Simulation summary

With DFT-r2SCAN, we obtain for monoclinic La3Sr2BaN3O3 in Cm an average distance from Ba to its 6 nearest neighbors of 2.806 Å and an average distance from Sr to its 6 nearest neighbors of 2.700 Å.
Calculations on monoclinic ordered Ba0.5Ca0.5Mg2SbBi in Cm with DFT-r2SCAN yield an average distance from Ba to its 6 nearest neighbors of 3.471 Å and an average distance from Ca to its 6 nearest neighbors of 3.398 Å.